Calculated properties

According to GGA-PBEsol, TiTaMoCo (space group Imm2) has a density of states within about 0.2 eV of the Fermi level of 1.109 states/eV per atom, a mean Fermi velocity of 2.775 10⁵ m/s, a spin polarisation near the Fermi level of 7.22 %, a shear modulus (Hill average) of 66.41 GPa, a Young's modulus (Hill average) of 179.8 GPa and a largest spin moment on one atom of 0.331 μB.

At the BEEF-vdW level, Ta3W2CN4 (space group P3m1) shows a density of states within about 0.2 eV of the Fermi level of 0.244 states/eV per atom.

At the rVV10 level, C14H4S12 (space group P-1, no. 2) (at 2 GPa) (remark: without LO-TO splitting) shows a top optical phonon of 3093 cm-1.

At the PET-MAD-S 1.6 (machine-learned potential) level, Ba2AgAuIn (space group Imm2, no. 44) (+1.2% [010] uniaxial strain) shows a volume of 31.3 Å³/atom.